Ir (Fm-3m), solute Mn on the (111) surface, unreconstructed, with the B step (close-packed, with a triangular microfacet), on the vicinal (332) surface with terraces 12.5 Å wide, one Mn per 8.1 Å of step, with Mn in place of a top-layer Ir atom in the terrace's middle
functional: DFT-PBEsol
remark: converged only to about 0.04 eV
change in work function (Φ − Φ_clean): 0.10 eV

aluminum nitride (AlN), B–vacancy complex (BAl–VAl), charge 0, C1 symmetry, atom: the defect's B, with 4 N as neighbours
functional: RPBE at r2SCAN's lattice
remark: the ground state's spin is unsure
highest local vibrational mode (LVM) frequency with only this atom allowed to move: 710 cm⁻¹

the reaction CH2CCH2* + O* → CH2CCH* + OH* on Pt(111)
functional: optB88-vdW//rev-vdW-DF2
remark: not checked against measurements
energy change of the surface reaction, each species adsorbed on its own: 0.09 eV

zinc-blende SiGe, Sn–vacancy complex (SnGe–VSi), an ordered alloy, charge 0, spin 1, about C3v symmetry, nucleus: Sn with 3 Si at 2.69 to 2.70 Å, part of the defect, 3.12 Å from the atom with the most spin
functional: DFT-HSE06
remark: the ground state is unsure; probably depends on the cell's size; the isotropic part lacks core polarization
a_iso(¹¹⁹Sn): 296 MHz
¹¹⁹Sn dipolar hyperfine coupling T (A∥ = a_iso + 2T): 5.62 MHz

reaction Ni(dmap)2* → Ni(CH3N(CH3)CH2C(CH3)O)(dmap)* + H* on Al/Ni-terminated NiAl(110) precovered with 4.9 Al(CH3) per nm², 1.64 nm² cell, dmap: 1-dimethylamino-2-propoxide
functional: optB88-vdW//rev-vdW-DF2
remark: the same calculation in rev-vdW-DF2 missed its lab check on clean surfaces' barriers; the barrier may be too high, as the path starts above the reactants' lowest state; any barrier to entering the layer is left out
apparent activation barrier, referenced to the gas-phase reactant: -0.18 eV

Ruddlesden-Popper Sr5Ti4O13 with 2 Sr replaced by La and 2 Ti replaced by Sc per 2 formula units, lowest arrangement found, stress-free, space group P-1
functional: r2SCAN+rVV10
remark: not checked against measurements
relative contribution of O orbitals to the VB edge: 0.96
Ti weight at the conduction band minimum (CBM): 0.95

In-Zn-O in the amorphous phase (In:Zn at. ratio 1:3), In atom (with a share of the trapped electrons; neighbours O at 2.19, 2.22, 2.29 and 2.38 Å; nearest metal Zn at 2.82 Å; 2.88 Å from the defect) at interstitial H (charge -1; as a hydroxyl; nearest metals Zn at 2.4 Å, Zn at 2.7 Å, Zn at 2.7 Å, In at 2.8 Å and In at 2.9 Å)
functional: HSE06 on r2SCAN geometries
remark: such values missed their lab check, which had only other elements; a learned potential made the glass; it may ionize in a larger cell; metals trap two of the electrons, and in HSE06 such forms are almost never as stable as charge +1; includes a lasting rearrangement of the glass; the sign means little, as η is near 1
¹¹⁵In quadrupolar coupling constant C_Q: 137 MHz
EFG asymmetry parameter η: 0.84

the transition state of the gas-phase protolysis Ni(CH2CHCH2)2 + PH3 → Ni(CH2CHCH2)(PH2) + CH3CHCH2, singlet path
functional: ωB97X-D3(BJ)
imaginary frequency magnitude: 1082 cm⁻¹
additional inter-reactant Ni–H bond distance: 1.56 Å
order of the additional nickel-hydrogen bond between the two reacting species from Mayer analysis: 0.32
overall charge on the first reactant's atoms by Hirshfeld (stockholder) partitioning: 0.09 e

the reactant complex of the gas-phase abstraction Ru(acac)3 + CH3 → Ru(CH3C(O)CHC(CH2)O)(acac)2 + CH4, triplet; acac: acetylacetonate
functional: r2SCAN-D4//ωB97X-D3(BJ)
remark: not checked against measurements
enthalpy change from the free reactants at 298 K: -7.8 kJ mol⁻¹

HfO2 in the tetragonal P42/nmc phase with 12.5% aluminum and 6.25% molybdenum substitution on the cation sublattice, stress-free, one quasi-random Hf26Al4Mo2O64 cell
functional: DFT-PBEsol
remark: not checked against measurements; the tetragonal cell is distorted, and is tetragonal only on average
pseudocubic lattice parameter, shortest axis: 5.006 Å
length of the middle pseudocubic axis: 5.028 Å
longest edge of the pseudocubic cell: 5.191 Å

non-crystalline SiOₓ of composition x = 1.5 (Si44O66 cell), one NH3 molecule, at one cell's lowest site, centred 2.84 Å from the nearest atom of the undisturbed glass, closest contact H to O 2.22 Å, at rest
functional: r2SCAN+rVV10
remark: the glass is a bond-switching model
maximum guest harmonic frequency in the frozen-host approximation: 3560 cm⁻¹
2nd highest harmonic eigenfrequency of the guest with the glass immobilised: 3540 cm⁻¹
ω_harm of the guest (3rd highest mode, fixed host): 3430 cm⁻¹
harmonic wavenumber ν̃ of the 4th highest guest mode in a rigid glass matrix: 1630 cm⁻¹
harmonic wavenumber ν̃ of the 5th highest guest mode in a rigid glass matrix: 1620 cm⁻¹
harmonic wavenumber ν̃ of the 6th highest guest mode in a rigid glass matrix: 1130 cm⁻¹

germanium dangling bond with two O back-bonds and one Ge back-bond near the GeO2/Ge(001) interface (model no. 2), 1.1 Å into the amorphous GeO2 from interface 1, total charge 0, reaction: Ge-H → H in one of that atom's back bonds
functional: RPBE
remark: one path at one site in one model; the bonds that change differ from those named; not checked against measurements
barrier for the forward reaction: 1.36 eV
reverse activation energy: 0.72 eV
energy change of the reaction (products minus reactants): 0.64 eV

reaction Cu(P(CH3)3)(acac)(g) + 7/4 O2(g) → Cu(s) + CH3C(O)CHCO(g) + P(CH3)3(g) + CO2(g) + 3/2 H2O(g), acac: acetylacetonate
functional: r2SCAN+rVV10//rev-vdW-DF2
remark: this method missed its lab check, putting depositions too far uphill
electronic energy change of the reaction, ΔE: -5.68 eV
free energy change of the reaction at 200 °C, 1 bar of each gas: -7.02 eV
free energy change of the reaction at 300 °C, 1 bar of each gas: -7.28 eV
free energy change of the reaction at 400 °C, 1 bar of each gas: -7.54 eV

hydroxylated monoclinic ZrO2(-111), with 4.5 bridging OH per nm², C atom (in C5HF6O2; bonded to 3 F and C; one of 2 alike) of reacted hexafluoroacetylacetone (enol) (split into C5HF6O2 (on Zr) and H (on O)), coverage 0.75 per nm²
functional: HSE06 ΔSCF on r2SCAN+rVV10 geometries
remark: not checked against measurements; other products may be lower
core-level shift of C 1s with respect to the C bonded to 3 F and C in gaseous hexafluoroacetylacetone, averaged over 2 such atoms: -1.45 eV

tetragonal PbTiO3 (P4mm), Se on O's site, on the 1b site with 1 Ti neighbours at a mean 1.76 Å, with the pure elements as reservoirs
functional: r2SCAN with HSE06 band edges
remark: not checked against measurements
formation energy with the Fermi level at midgap: 4.03 eV
energetically most favorable charge state, Fermi level halfway between VBM and CBM: 0.00 e

O3 on β-Si3N4(0001) with 6.0 Cl and 6.0 NH per nm², coverage 0.67 per nm², intact
functional: r2SCAN+rVV10
remark: at best metastable, as a reacted form is lower in r2SCAN+rVV10
adsorbate charge state from Bader charge analysis (net charge, electron gain negative): -0.05 e
VL shift upon adsorption: -0.08 eV

zinc-blende AlAs (F-43m), Ge on Al's site, net spin 0 μB at charge +1 and 1 μB at charge 0
functional: DFT-HSE06
remark: from an extrapolated curve; such barriers missed their lab check, and real ones can be far lower
classical electron trapping barrier from configuration-coordinate potential energy curves, defect charge +1 before capture: 0.00 eV

thermal ALD W on W(110), pulse sequence WOCl4 → NH3 → H2, doses: 10 Pa for 2 s then 100 Pa for 10 s then 100 Pa for 10 s, with 5 s purges
functional: a mean-field microkinetic model on rev-vdW-DF2 (worse than guessing on published processes)
remark: this model missed its lab check; depends on steps whose barriers are unknown; saturation is unsure, as dense layers rebuild the surface; the precursor may go on decomposing, so the real window may end far lower; the film may be impure; by-products leave only because the model's crowding weakens their binding
low-temperature edge of the ALD window for temperatures scanned from 50 to 400 °C: 350 °C
atomic layer deposition window, upper temperature (scanned 50–400 °C): 400 °C

cubic OsAl (Pm-3m), Pt incorporated on the Al sublattice (PtAl)
functional: DFT-r2SCAN
remark: not checked against measurements
heat of solution of platinum (references: bulk Pt and bulk Al): 1.86 eV

cubic cobalt disilicide (CoSi2) (Fm-3m), P in an interstitial position (P_i), most stable site, P takes a site of Co and pushes that atom out, P next to 1 Co and 8 Si, host Co displaced off the lattice sites, P taken from PH3 with release of H2
functional: DFT-r2SCAN
remark: not checked against measurements
dissolution energy neglecting zero-point vibrations: 1.19 eV
solution energy E_sol including zero-point energy: 1.01 eV

tetragonal Ru2Al3 (I4/mmm), freestanding 1.34-nm-diameter nanowire oriented along the [100] direction, 32 atoms per repeat, as Al19Ru13
functional: DFT-r2SCAN
remark: not checked against measurements; magnetic here, unlike the bulk, perhaps spuriously
excess energy with respect to bulk at 0 K with metallic ruthenium as the reference for surplus atoms: 0.605 eV atom⁻¹
surface energy per nominal area at 0 K (excess atoms referenced to Ru metal): 2.40 J m⁻²

beta-gallium oxide (C2/m), Hf–O complex (Hf_Ga–O_i), charge -1, on the Ga site with 6 O at 1.94 to 2.07 Å
functional: DFT-r2SCAN
remark: such values missed their lab check, which had only other elements
mean initial-state Ga 2p binding energy shift of 2 atoms at 2.3 Å from the defect centre, relative to the pristine crystal: -0.95 eV
Ga 2p initial-state CLS (binding-energy scale, perfect-crystal reference) of one atom at a distance of 2.9 Å from the defect centre: -0.20 eV
Ga 2p initial-state CLS (binding-energy scale, perfect-crystal reference) of one atom at a distance of 3.5 Å from the defect centre: -0.58 eV
Ga 2p initial-state CLS (binding-energy scale, perfect-crystal reference) of one atom at a distance of 3.9 Å from the defect centre: -0.28 eV

an O vacancy near the interface of HfO2/SiO2 on Si(001) (model 2), 2.0 Å into the amorphous HfO2 from interface 3, the second interface of SiO2 with HfO2, at a site bonded to 3 Hf, Fermi level at the VBM of Si, against O2 molecules
functional: HISS
remark: one site in one model; not checked against measurements
E^f (q = 0): 6.90 eV

slab model of the monoclinic HfO2 (-111) surface (P21/c, free-standing, 6 cation layers), with 2 H2O taken up on each face, doped with 2 Gd for Hf and 1 O vacancy per 44 Å² cell, dopants in the second cation layer
functional: PBEsol on r2SCAN+rVV10 geometries
remark: not checked against measurements; sensitive to the arrangement of H
vacuum-level offset of the doped film minus that of the undoped film (dopant-side face relative to the opposite face): -0.36 eV